DFT results

tetragonal CuHg₂BS₄ (space group I-4)
functional: revTPSS
calculated smallest direct gap: 0.249 eV

Ca2AuP (space group Fm-3m)
functional: DFT (PBEsol)
formation energy: -0.92 eV/atom

tetragonal Fr₂MnI₂Cl₄ (space group I4/mmm), +1% biaxial strain parallel to (001)
functional: HSEsol
volume: 33.6 Å³/atom

rhombohedral Ga₃Al₃B₂P₈ (space group R3m)
functional: DFT (PBEsol)
formation energy: -0.29 eV/atom

AlGaSb2 (space group R3m), 1 + 1 superlattice
functional: PET-MAD-S 1.6 (machine-learned potential)
mean lattice thermal conductivity at 300 K: 39.12 W/(m K)
lattice thermal conductivity across the c axis at 300 K: 39.46 W/(m K)
lattice thermal conductivity along the c axis at 300 K: 38.43 W/(m K)
mean lattice thermal conductivity at 300 K with a single isotope of each element: 39.78 W/(m K)

monoclinic Sr₂SbSnAs (space group P2₁/m)
functional: PET-MAD-S 1.6 (machine-learned potential)
lowest optical phonon at the zone centre (negative if imaginary): 42.08 cm⁻¹
mean lattice thermal conductivity at 300 K: 1.477 W/(m K)
mean lattice thermal conductivity at 300 K with a single isotope of each element: 1.481 W/(m K)

hexagonal Sc₂MoB₆ (space group P6/mmm)
functional: DFT-LDA
volume: 8.9 Å³/atom

orthorhombic VSi (space group Pnma)
functional: RPA@r2SCAN
formation energy: -0.35 eV/atom

cubic CsRb₂As (space group Fm-3m)
functional: HSE12s
calculated smallest direct gap: 1.377 eV
hole mass (harmonic mean over directions): 0.884 m_e
shear modulus (Hill average): 6.71 GPa
Young's modulus (Hill average): 17.61 GPa
elastic constant C11: 20.57 GPa
elastic constant C12: 13.18 GPa

monoclinic N₃SO₂F (space group Cc), 1 GPa
functional: HSE06+D3(BJ)
calculated smallest direct gap: 6.312 eV

monoclinic Sc₂Hf₂O₇ (space group C2/m)
functional: hybrid DFT (HSE06)
formation energy: -3.63 eV/atom

tetragonal Mg₂PbGeP₄ (space group I-4), in the unit cell of Mg₂PbGeAs₄
functional: MACE-MPA-0 (machine-learned potential)
lowest optical phonon at the zone centre (negative if imaginary): 75.56 cm⁻¹